DFT results

formula; symmetry; method; remark; result
YAsS; #64; r2SCAN+rVV10; -; formation energy per atom -1.83 eV atom⁻¹
V3Mn5Si16; #69; DFT-r2SCAN; -; "energy relative to competing phases 35 meV atom⁻¹; N(EF) 0.14 per eV per atom"
Fe5Al6; Immm; DFT-r2SCAN; -; formation energy per atom -0.20 eV atom⁻¹
W4Si8O27; #75; DFT-r2SCAN; the magnetic order is undecided; magnetization M 0.05 μ_B/atom